Calculated properties

formula; system; functional; remark; result
tetragonal (P42/nmc) ZrO2 with Al on 6.25% of the cation sites, Si on 3.12% of the cation sites and compensating vacancies on 1.56% of the O sites; stress-free, one quasi-random Zr29Al2SiO63 cell; HSE06 on r2SCAN+rVV10 geometries; not checked against measurements; calculated band gap E_g (counting any defect levels) 5.55 eV
amorphous indium gallium zinc oxide with an atomic ratio of In:Ga:Zn = 4:2:3; "O atom (bonded to 2 In and 1 Ga; 3.60 Å from the defect) at an O vacancy with one H 3.7 Å away (charge -1; as H on metal; the missing O was bonded to 1 In, 1 Ga and 2 Zn; the metals nearest to the vacant site are Zn at 1.6 Å, In at 2.0 Å, In at 2.2 Å, Zn at 2.3 Å and Ga at 3.0 Å)"; LAK on r2SCAN geometries; "such values missed their lab check; a learned potential made the glass; it may ionize in a larger cell; metals trap two of the electrons, and in HSE06 such forms are almost never as stable as charge +1; the sign means little, as η is near 1"; ¹⁷O QCC (C_Q) -4.90 MHz
Si(100)-(2×1), with one H on each dimer atom; "gain peak (mostly the Si-H stretch of SiH bonded to three Si; the 3rd highest in wavenumber of 3 such) in the infrared difference spectrum (after less before, reacting groups only, field normal to the surface, 20 cm-1 line width) of the step Si-H* + Ir(acac)3 → Si-Ir(acac)2* + Hacac, 1.2 nm² cell"; r2SCAN+rVV10; the product may have lower forms; harm. freq. 2129 cm-1
wurtzite BeO; Li at the Be position neighboring a Be vacancy defect, lowest-energy structure on the migration pathway; hybrid DFT (HSE06); "the pair may not be bound; a rival form or path lies close; not checked against measurements"; "lowest diagonal component of the elastic dipole tensor in its principal axes, for charge state -3 and a Fermi level at the valence band edge (positive if it swells the crystal) 3.7 eV; intermediate principal value of the force dipole tensor (elastic dipole, positive for dilation of the crystal) in the -3 charge state, E_F at the valence band top 23.6 eV; largest principal value of the elastic dipole tensor in charge state -3 with the Fermi level at the VBM (positive for lattice expansion) 24.5 eV"